We ran r²SCAN ΔSCF on r²SCAN+rVV10 geometries on a C atom (in a molecule with no bond to the surface; bonded to 3 H and C) of intact adsorbed acetic acid on (101) surface of α-cristobalite SiO₂ with a single-silanol density of 4.9 nm⁻² (adsorbate coverage of 0.61 per nm²) (remark: its lab check passed, but had no case like this) and found that its core-level C 1s binding energy (from the vacuum level of the adsorbate-free surface, calibrated to one measured line) is 291.46 eV.